Calculated properties

polar Pca2₁ phase of ZrO2 with 6.25 cat.% Mg and compensating vacancies on 3.12% of O sites, (001) film, +2% biaxial strain, Zr30Mg2O62 SQS cell, single domain, axis 1 = long axis, axis 3 ∥ P (fluorite reference)
functional: r²SCAN+rVV10
remark: not checked against measurements
stiffness coefficient C44: 63 GPa
stiffness coefficient C55: 52 GPa
stiffness coefficient C66: 73 GPa

amorphous InGaZnO4 surface bearing 6.9 OH groups per nm², reaction [C6H6N]* + HfCl4 → Cl* + [C6H6N]HfCl3 at a full inhibitor layer of aniline (bound by aniline + OH* → C6H6N* + H2O; 4.3 per nm²), less one molecule per cell,, 1.16 nm² supercell
functional: HSE06-D3(BJ)//r²SCAN+rVV10
remark: not checked against measurements; one patch of a glass that a learned potential made; the separated products may be too high; the slab has a lower form
reaction energy including product desorption, relative to the separated reactants: 0.50 eV

single F-for-O substitution in an amorphous oxide with cation composition In:Ga:Zn = 2:3:1, O site originally coordinated by two Ga (1.87, 1.93 Å) and one In (2.18 Å), Fermi level at the CBM, referenced to ½F2 and ½O2
functional: DD-PBE0
remark: a learned potential made the glass; not checked against measurements; one site in one model
E^f (q = +1): -0.42 eV
E^f (q = -1): 1.38 eV

Al [Fm-3m], step along [010] on the (100) surface, unreconstructed, one layer high, from the vicinal (501) surface with terraces 10.0 Å wide
functional: PBEsol
E_step(unrelaxed) − E_step(relaxed) per step period: 53 meV
number of missing neighbors within 3.41 Å per step period, in excess of those of the terraces: 2
repeat distance along the step: 4.02 Å
height of the surface step: 2.01 Å

H adatom on clean Ru(10-10), areal density of adsorbates: 1.09 nm⁻²
functional: r²SCAN+rVV10
adsorbate charge state from Bader charge analysis (net charge, electron gain negative): -0.28 e
adsorbate-induced work function change: 0.04 eV
absolute value of the Hirshfeld magnetic moment on the adsorbate: 0.00 μ_B

δ-AuSn
functional: r²SCAN+SOC
remark: not checked against measurements
ρλ along the a axis at constant λ: 10.8 ×10⁻¹⁶ Ω m²
(ρ₀λ)_c, constant mean free path: 13.2 ×10⁻¹⁶ Ω m²
directionally averaged resistivity–mean free path product, constant-λ approximation: 11.5 ×10⁻¹⁶ Ω m²

gas-phase ligand exchange Ni(CH2CHCH2)Cp + Al(CH3)3 → Ni(CH3)Cp + Al(CH2CHCH2)(CH3)2
functional: PW6B95-D3(BJ)//ωB97X-D3(BJ)
remark: not checked against measurements; spin-contaminated
298 K enthalpy of the transition structure for elementary step 1 of 2 on the singlet PES relative to infinitely separated reactants: 29.7 kJ/mol

beta-Ga2O3 [C2/m, monoclinic], carbon–nitrogen complex (CO–NO), charge +3, at a 3-fold site of O, C1 symmetry, local vibrational mode: the highest of 2, shared by the defect's C and N
functional: HSE06 at r²SCAN's lattice
remark: its lab check passed, but had no case like this; the structure may be metastable in r2SCAN
harmonic wavenumber: 1541 cm⁻¹

in-layer C interstitial in free-standing InSe monolayer
functional: r²SCAN+rVV10+SOC
remark: such values missed their lab check
(2+/1+) double donor level above the valence band: -0.75 eV
(2+/1+) double donor level below the conduction band: 2.80 eV
(+2/+1) charge transition level relative to the vacuum level: -6.99 eV
(1-/2-) double acceptor level above the valence band: 2.31 eV
(1-/2-) double acceptor level below the conduction band: -0.26 eV
(-1/-2) charge transition level relative to the vacuum level: -3.93 eV

the aqueous cleavage of the Al-O bond of Al(OH)2(H2O)-OSi(OH)3 (a cluster model of a silicate of Al) by HF, 3 further explicit waters, etchant at 1 mol/L, a path on which the metal first binds the new group
functional: LC-ωPBE-D3(BJ)/SMD//B3LYP-D4
remark: this method missed its lab check; the change with temperature is unreliable; the metal has fewer neighbors than in many solids, so may react far more easily than its film; the metal may hold too few waters; ωB97M-V's barriers on metals are below measured ones; forms with a further bridge, which can be much lower, were left out
log10 of the pseudo-first-order Eyring rate constant per bond in s⁻¹ at 80 °C and 1 mol/L etchant: 6.2

orthorhombic (Pca2_1) Hf0.5Zr0.5O2(111) ferroelectric capacitor with Ru(0001) electrodes at zero bias, 6 cation planes thick, ordered alloy, hcp Ru strained to fit the film, abrupt single-domain model, polarization counted from cubic fluorite, with 1 O added for each outermost cation at its top interface, polarized toward the top interface
functional: PBEsol on r²SCAN+rVV10 geometries
remark: not checked against measurements
through-thickness electric field in the film (positive along P, negative against it): 4.5 MV/cm

Ta4N5 [I4/m], Cu on Ta's site
functional: PBEsol on r²SCAN geometries
remark: not checked against measurements
dissolution energy of Cu with elemental bulk Cu and Ta as reference states: 3.88 eV

freestanding Al2O3 thin film with (100) surfaces and 6 cation layers derived from the bulk θ structure (C2/m), 2×1 slab with H2O adsorbed on both sides, 3 per 33 Å² on each, indexed to a 11.8 × 2.9 × 5.6 Å cell
functional: r²SCAN+rVV10
remark: not checked against measurements
⟨q_Bader⟩ of cations in cation layer 1 (surface layer = 1, average of both faces): 2.50 e
⟨q_Bader⟩ of cations in cation layer 2 (surface layer = 1, average of both faces): 2.51 e
⟨q_Bader⟩ of cations in cation layer 3 (surface layer = 1, average of both faces): 2.50 e

perovskite CaTiO3 with 1 Ti replaced by Sc and 1 O by F in a supercell of 8 formula units, zero-stress geometry in P1, lowest-energy atomic arrangement found, axes chosen so that a_pc ≤ b_pc ≤ c_pc
functional: PBEsol
remark: not checked against measurements; functionals disagree on how polar it is; the cell is polar, so this may be a frozen ferroelectric's response; includes local shifts around the defects
ionic polarization P_ion (nominal charges): 5.5 μC/cm²

diamond cubic Si [Fd-3m], Fe on Si's site
functional: r2SCAN
d_min(Fe–Si), q = 0: 2.36 Å
Fe off-site displacement, q = 0: 0.03 Å
d_min(Fe–Si), q = -1: 2.24 Å
Fe off-site displacement, q = -1: 0.09 Å

a-InGaZnO (In:Ga:Zn = 3:1:2), O atom (bonded to 2 In and 1 Ga; to 2 In, 1 Ga and 1 Zn without the defect; 2.55 Å from the defect) at an O vacancy (charge +2; the missing O was bonded to 2 In, 1 Ga and 1 Zn; nearest metals In at 2.1 Å, In at 2.3 Å, Ga at 2.4 Å, Zn at 2.9 Å and Ga at 3.3 Å)
functional: r2SCAN
remark: such values missed their lab check; a learned potential made the glass; includes a lasting rearrangement of the glass
nuclear quadrupole coupling constant C_Q of ¹⁷O: -2.92 MHz
electric-field-gradient (EFG) asymmetry η: 0.87

gas-phase ligand-exchange reaction ZrCl4 + SiH2I2 → ZrCl3I + SiH2ClI
functional: transition-state theory with Eckart tunneling on PBE0-D3(BJ)//ωB97X-D3(BJ)
remark: not checked against measurements
log10 of the high-pressure-limit rate constant (cm³ molecule⁻¹ s⁻¹) at 100 °C: -24.9
log10 of the high-pressure-limit rate constant (cm³ molecule⁻¹ s⁻¹) at 200 °C: -22.8
log10 of the high-pressure-limit rate constant (cm³ molecule⁻¹ s⁻¹) at 300 °C: -21.3
log10 of the high-pressure-limit rate constant (cm³ molecule⁻¹ s⁻¹) at 400 °C: -20.3

model native oxide of Mo: a-MoO3, 4.1 OH nm⁻², reaction O-H* + HfCp2Cl2 → O-Hf(C5H5)2Cl* + HCl (HfCp2Cl2 = dichlorobis(cyclopentadienyl)hafnium), supercell area 1.46 nm², p_gas = 10 Pa
functional: transition-state theory on HSE06-D3(BJ)//r²SCAN+rVV10
remark: r2SCAN+rVV10 missed its lab check on sticking probabilities; from a constrained structure, not a true saddle; one patch of a glass that a learned potential made; with estimated vibrations
base-10 logarithm of the reactive sticking coefficient, 250 °C: -0.1

the reaction CH2N* → CH2* + N* on Si-terminated tetragonal MoSi2(112)
functional: rev-vdW-DF2
remark: this method missed its lab check; the surface itself rearranges
forward activation barrier from the adsorbed reactant: 0.82 eV

dissociation of adsorbed SiHBr2 into adsorbed SiHBr and Br on Mo(111)
functional: optB88-vdW//rev-vdW-DF2
remark: the same calculation in rev-vdW-DF2 missed its lab check; a reactant or product has no intact minimum; further bonds break past the saddle
forward activation barrier from the adsorbed reactant: 0.13 eV

reaction CH3C(O)CHCCHCH* + O* → CH3C(O)CHCCHC* + OH* on the Ir(111) surface
functional: rev-vdW-DF2
remark: this method missed its lab check
E_a relative to separately adsorbed reactants: 1.28 eV

free-standing (111) slab of polar orthorhombic (Pca21) ZrO2 with 5 cation layers, polar direction c, 46 Å² surface cell with 1 H⁺ attached to the negative face and 1 F⁻ to the positive face
functional: LDA on r²SCAN+rVV10 geometries
remark: not checked against measurements; sensitive to the arrangement of H
vacuum level difference between the polar faces (positive minus negative): 1.10 eV

cubic Rh [Fm-3m, cubic], unsupported (100) film with a thickness of 0.76 nm, made, 4-atomic-layer slab, ordered N adsorption on the top side at a coverage of 6.9 × 10¹⁴ atoms/cm², conduction along [001] at 300 K
functional: RPBE on rescaled r²SCAN geometries
remark: not checked against measurements; for the clean film: functionals differ widely on its moments
fraction of the adsorbate-free film's ballistic conductance along the same lattice direction: 0.648

the gas-phase reaction Ta(NEt)Cl3 → Ta(NEt)Cl2 + Cl
functional: r²SCAN-D4//PBE0-D3(BJ)
bond dissociation enthalpy (BDE) at 298 K: 478.5 kJ/mol

gas-phase reaction Ge(NMe2)4 → GeH(NMe2)3 + MeN=CH2
functional: r²SCAN-D4//PBE0-D3(BJ)
remark: not checked against measurements
reaction enthalpy change, ΔH_rxn (298 K): 113.7 kJ/mol

α-cristobalite SiO2(101) with a single-silanol density of 4.9 nm⁻², band of the O-H stretch of OH bonded to Si (the lower in wavenumber of 2 such; one mode per cell) at the reacting site before the step O-SiH2I* + H2O → O-SiH2(OH)* + HI (earlier: SiH2I2 binds at O-H and loses I as HI), cell area 1.6 nm²
functional: PBEsol
average bond length for the stretching mode: 0.982 Å

a-InGaZnO (In:Ga:Zn = 3:2:1), In atom (with a share of the trapped electrons; neighbours O at 2.21, 2.25, 2.33 and 2.35 Å; nearest metal Ga at 3.17 Å; 1.75 Å from the defect) at an O vacancy (charge 0; the missing O was bonded to 2 In and 1 Ga; nearest metals In at 1.8 Å, In at 2.3 Å, Ga at 2.6 Å, Ga at 3.0 Å and Ga at 3.3 Å)
functional: r2SCAN
remark: not checked against measurements; a learned potential made the glass; it may ionize in a larger cell; with the core hole its sign may differ
initial-state indium 1s core-electron binding energy minus its mean value in the film without defects: -0.01 eV
initial-state indium 1s core-electron binding energy minus that of the same atom without the defect: -0.09 eV

gaseous MoOCl(OEt)⁺, doublet, cation of: chloro(ethoxo)oxomolybdenum
functional: ωB97X-D3(BJ)
Mo partial atomic charge (Hirshfeld): 1.06 e
Hirshfeld charge of the lone O atom attached to the central Mo atom: -0.20 e
Cl partial atomic charge (Hirshfeld): -0.01 e
net Hirshfeld charge on the ethoxide ligand: 0.15 e
Mo Hirshfeld spin population: 0.93
net Hirshfeld spin population at the lone O ligand of the central Mo: 0.00

amorphous In2O3, In atom (bonded to 5 O; 3.42 Å from the defect) at an O vacancy (charge +2; the missing O was bonded to 3 In; nearest metals In at 2.2 Å, In at 2.6 Å, In at 2.7 Å, In at 3.4 Å and In at 3.7 Å)
functional: r2SCAN
remark: not checked against measurements; a learned potential made the glass; includes a lasting rearrangement of the glass; without the cell's charged background, about 0.2 eV higher per unit of positive charge; with the core hole its sign may differ
initial-state indium 1s core-electron binding energy minus its mean value in the film without defects: 0.31 eV
initial-state indium 1s core-electron binding energy minus that of the same atom without the defect: 0.11 eV

CH3CCHCCH3 adsorbed on Co/Si-terminated CoSi(100)
functional: rev-vdW-DF2
shortest C-Si distance (adsorbate C, surface Si): 1.89 Å
shortest C-Co distance (adsorbate C, surface Co): 2.05 Å
d_max(C-C) within the adsorbate: 1.53 Å

(0001) face of beta-Si3N4 carrying 6.0 OH and 6.0 NH groups per square nanometer, etch step (*N)2(*NH)Si(OH) + H2O(g) → (*N)2Si(OH)2···*NH2 (H2O adding across the Si-N back bond (to *NH)), 1.50 nm² surface cell
functional: HSE06-D3(BJ)//r²SCAN+rVV10
remark: not checked against measurements; the surface is metastable, as it has a lower form
E_ads of the reactant (negative if bound): -0.58 eV
relative energy of the product (separated reactants = 0): 1.02 eV

bare W(110), reaction MoO2Cl2 → MoO2Cl* + Cl*, 1.13 nm² cell
functional: r²SCAN+rVV10
remark: not checked against measurements
reaction energy from the separated reactants to the adsorbed products, with the surface annealed: -5.53 eV